Calculated properties

Task: estimate the DFT-r2SCAN result for Cd2Si2AsP3 [No. 5].
Answer: energy of formation -0.3 eV per atom